DFT-r2SCAN gives the (01-12) face of LuBiO2 (No. 166) a work function of 3.49 eV.

DFT-r2SCAN predicts that the (015) face of HfNb2Re (No. 71) has a work function of 3.90 eV.

DFT-r2SCAN predicts that the (110) face of Zr3InC (No. 221) has a work function of 2.73 eV.

DFT-r2SCAN predicts that the (111) face of L12 Fe3Pt (No. 221) has a work function of 4.87 eV.

DFT-r2SCAN predicts that the (101) face of Ce2Ni2Zn (No. 71) has a work function of 2.70 eV.

DFT-r2SCAN gives the (20-25) surface of Ta2Nb3Mo2 (R-3m) a work function of 3.86 eV.

r²SCAN+rVV10 predicts that the (01-15) surface of beta-MoB2 (R-3m) has a work function of 4.52 eV.

DFT-r2SCAN predicts that the (210) surface of FeCoSi (Pnma) has a work function of 4.68 eV.

DFT-r2SCAN gives the (10-10) surface of Ti6O (P-31m) a work function of 3.23 eV.

DFT-r2SCAN gives the (010) face of NbWMo (No. 42) a work function of 4.61 eV.

DFT-r2SCAN predicts that the (001) surface of CePtSi2 (Cmcm) has a work function of 3.92 eV.

DFT (LDA) gives the (010) face of Sc5As4Te (No. 71) a work function of 4.13 eV.

DFT-r2SCAN gives the (110) face of praseodymium dodecaboride (PrB12) (No. 225) a work function of 3.86 eV.

DFT-PBEsol gives the (10-11) surface of PtGe64 (R-3m) a work function of 4.45 eV.

DFT-r2SCAN predicts that the (10-11) face of Cu2ZrSn (No. 194) has a work function of 4.09 eV.

RPBE gives the (10-3) surface of Pd5Se4 (P21/c) a work function of 5.09 eV.